With DFT-r2SCAN, we obtain for a Ti<sub>3</sub>Fe/a-Al<sub>2</sub>O<sub>3</sub> stack (remark: a learned potential made the glass; this method failed a lab check: effective work function on HfO₂) an effective work function of the metal on the dielectric of 3.754 eV. With DFT-r2SCAN, we obtain for a largely disordered Cd/a-Al<sub>2</sub>O<sub>3</sub> stack, interfacial oxygen 2 nm⁻² (remark: a learned potential made the glass; this method failed its lab check) an effective work function of the metal on the dielectric of 4.978 eV. Calculations on an AlPt/a-SiO<sub>2</sub> stack with DFT-r2SCAN (remark: a learned potential made the glass) yield an effective work function of the metal on the dielectric of 3.944 eV, an electrode work function (WF) after interface cleavage of 4.427 eV and an unrelaxed interfacial separation energy per unit area of 0.635 J m-2. Calculations on a crystalline ZrAlN<sub>2</sub>/a-ZrO<sub>2</sub> stack, interfacial oxygen 2 nm⁻² with DFT-r2SCAN (remark: a learned potential made the glass; this method failed its lab check) yield an effective work function of the metal on the dielectric of 3.540 eV. Calculations on a crystalline TaTiN<sub>2</sub>/a-HfO<sub>2</sub> stack, interfacial oxygen 4.5 nm⁻² with DFT-r2SCAN (remark: a learned potential made the glass; this method failed its lab check) yield an effective work function of the metal on the dielectric of 4.830 eV. With DFT-r2SCAN, we obtain for largely disordered Pb3Zr on amorphous HfO2 with 7 O/nm² between them (remark: a learned potential made the glass; this method failed its lab check) an effective work function of the metal on the dielectric of 4.468 eV. With DFT-r2SCAN, we obtain for a crystalline Mo<sub>3</sub>Hf/a-HfO<sub>2</sub> stack, interfacial oxygen 2 nm⁻² (remark: a learned potential made the glass; this method failed its lab check) an effective work function of the metal on the dielectric of 3.845 eV. With DFT-r2SCAN, we obtain for Mo3Ir on amorphous HfSiO4 (remark: a learned potential made the glass; this method failed a lab check: effective work function on HfO₂) an effective work function of the metal on the dielectric of 4.299 eV. Calculations on crystalline Au3Ta on amorphous ZrO2 with 2 O/nm² between them with DFT-r2SCAN (remark: a learned potential made the glass; this method failed its lab check) yield an effective work function of the metal on the dielectric of 4.390 eV. Calculations on a Mg<sub>3</sub>Zr/a-SiO<sub>2</sub> stack with DFT-r2SCAN (remark: a learned potential made the glass) yield an effective work function of the metal on the dielectric of 3.345 eV and an electrode work function (WF) after interface cleavage of 3.339 eV. With DFT-r2SCAN, we obtain for a Ti/a-Al<sub>2</sub>O<sub>3</sub> stack (remark: a learned potential made the glass; this method failed a lab check: effective work function on HfO₂) an effective work function of the metal on the dielectric of 3.745 eV. Calculations on largely disordered Pb3Cd on amorphous ZrO2 with 2 O/nm² between them with DFT-r2SCAN (remark: a learned potential made the glass; this method failed its lab check) yield an effective work function of the metal on the dielectric of 4.617 eV. With DFT-r2SCAN, we obtain for a largely disordered Cu<sub>3</sub>Nb/a-ZrO<sub>2</sub> stack, interfacial oxygen 7 nm⁻² (remark: a learned potential made the glass; this method failed its lab check) an effective work function of the metal on the dielectric of 4.068 eV. With DFT-r2SCAN, we obtain for a MoZr/a-SiO<sub>2</sub> stack (remark: a learned potential made the glass) an effective work function of the metal on the dielectric of 3.576 eV and an electrode work function (WF) after interface cleavage of 3.331 eV. With DFT-r2SCAN, we obtain for an Os<sub>3</sub>Al/a-SiO<sub>2</sub> stack (remark: a learned potential made the glass) an effective work function of the metal on the dielectric of 4.237 eV and an electrode work function (WF) after interface cleavage of 4.383 eV. With DFT-r2SCAN, we obtain for In3Mo on amorphous SiO2 (remark: a learned potential made the glass) an effective work function of the metal on the dielectric of 4.179 eV, an electrode work function (WF) after interface cleavage of 4.124 eV and an unrelaxed interfacial separation energy per unit area of 0.081 J m-2. With DFT-r2SCAN, we obtain for a MnW/a-ZrO<sub>2</sub> stack (remark: a learned potential made the glass; this method failed a lab check: effective work function on HfO₂) an effective work function of the metal on the dielectric of 4.059 eV. With DFT-r2SCAN, we obtain for a largely disordered RhZr/a-HfO<sub>2</sub> stack (remark: a learned potential made the glass; this method failed its lab check) an effective work function of the metal on the dielectric of 3.806 eV. Calculations on an Ir<sub>3</sub>Be/a-HfO<sub>2</sub> stack with DFT-r2SCAN (remark: a learned potential made the glass; this method failed a lab check: effective work function on HfO₂) yield an effective work function of the metal on the dielectric of 4.467 eV. Calculations on crystalline Tc3Ru on amorphous ZrO2 with 7 O/nm² between them with DFT-r2SCAN (remark: a learned potential made the glass; this method failed its lab check) yield an effective work function of the metal on the dielectric of 5.003 eV. Calculations on a crystalline Hf<sub>3</sub>Nb/a-Al<sub>2</sub>O<sub>3</sub> stack, interfacial oxygen 4.5 nm⁻² with DFT-r2SCAN (remark: a learned potential made the glass; this method failed its lab check) yield an effective work function of the metal on the dielectric of 3.783 eV. Calculations on TaSi3 on amorphous HfO2 with DFT-r2SCAN (remark: a learned potential made the glass; this method failed a lab check: effective work function on HfO₂) yield an effective work function of the metal on the dielectric of 3.984 eV. With DFT-r2SCAN, we obtain for a crystalline IrNi/a-Al<sub>2</sub>O<sub>3</sub> stack, interfacial oxygen 4.5 nm⁻² (remark: a learned potential made the glass; this method failed its lab check) an effective work function of the metal on the dielectric of 5.656 eV. With DFT-r2SCAN, we obtain for Sn on amorphous ZrO2 (remark: a learned potential made the glass; this method failed a lab check: effective work function on HfO₂) an effective work function of the metal on the dielectric of 4.125 eV. With DFT-r2SCAN, we obtain for Mo3Pb on amorphous ZrO2 (remark: a learned potential made the glass; this method failed a lab check: effective work function on HfO₂) an effective work function of the metal on the dielectric of 4.221 eV. Calculations on Co3W on amorphous HfO2 with DFT-r2SCAN (remark: a learned potential made the glass; this method failed a lab check: effective work function on HfO₂) yield an effective work function of the metal on the dielectric of 4.146 eV. With DFT-r2SCAN, we obtain for a Ru<sub>3</sub>Tl/a-Al<sub>2</sub>O<sub>3</sub> stack (remark: a learned potential made the glass; this method failed a lab check: effective work function on HfO₂) an effective work function of the metal on the dielectric of 4.144 eV. Calculations on a crystalline NbZrC<sub>2</sub>/a-ZrO<sub>2</sub> stack, interfacial oxygen 4.5 nm⁻² with DFT-r2SCAN (remark: a learned potential made the glass; this method failed its lab check) yield an effective work function of the metal on the dielectric of 3.443 eV. With DFT-r2SCAN, we obtain for a NbW/a-ZrO<sub>2</sub> stack (remark: a learned potential made the glass; this method failed a lab check: effective work function on HfO₂) an effective work function of the metal on the dielectric of 4.028 eV. Calculations on CoPb on amorphous ZrO2 with DFT-r2SCAN (remark: a learned potential made the glass; this method failed a lab check: effective work function on HfO₂) yield an effective work function of the metal on the dielectric of 4.168 eV. With DFT-r2SCAN, we obtain for a crystalline Mo<sub>3</sub>WC<sub>4</sub>/a-HfO<sub>2</sub> stack (remark: a learned potential made the glass; this method failed its lab check) an effective work function of the metal on the dielectric of 4.329 eV. Calculations on a largely disordered Hf<sub>3</sub>Ru/a-Al<sub>2</sub>O<sub>3</sub> stack, interfacial oxygen 2 nm⁻² with DFT-r2SCAN (remark: a learned potential made the glass; this method failed its lab check) yield an effective work function of the metal on the dielectric of 3.760 eV.